DFT results

Y₂TeSe₂ (space group #71) was studied in HSE06, where its calculated band gap equals 2.2 eV. Within r²SCAN+U, Ti₆O₁₁ (space group #38) is found to have an energy of formation of -3.2 eV per atom. Experimentally, Ti6O11 (P-1) has a formation enthalpy of -3.1996 eV/atom (298 K). Sr₂Ag(PO₄)₂ (space group #12) was studied in r2SCAN, where its volume equals 15 Å³ per atom. Y₁₃Rh₄Sb₉Te₄ (space group #146) was studied in r2SCAN, where its volume equals 28 Å³ per atom. Within r²SCAN+U, barium cobalt vanadate (space group #148) is found to have a largest atomic moment of 2.59 μB, a magnetisation of 0.00 T and a lead of parallel spins over the best other order of -7 meV per magnetic atom. Np₂Zn₁₇ (space group #166) was studied in r2SCAN, where its calculated band gap equals 0.0 eV. K₂PtS₂ (space group #71) was studied in HSEsol, where its calculated least direct gap equals 3.07 eV, its density equals 4.77 g/cm³ and its energy above competing phases equals -110 meV/atom. MoBeSi (space group #129) was studied in PBE, where its net moment equals 0.0 μB per atom. Within r2SCAN, FeNi₄ (space group #194) is found to have an energy of formation of 0.0 eV per atom. CsVF₃ (space group #194) was studied in r²SCAN+U, where its volume equals 17 Å³ per atom. Sr₂WO₄F₂ (space group #2) (gap: HSE06, wavelength: 589, thickness: 500) was studied in an independent-particle absorption spectrum (r²SCAN, shifted to HSE06's gap), where its Abbe number equals 45.9. ScThS₃ (space group #63) was studied in r²SCAN+rVV10, where its energy of formation equals -2.3 eV per atom.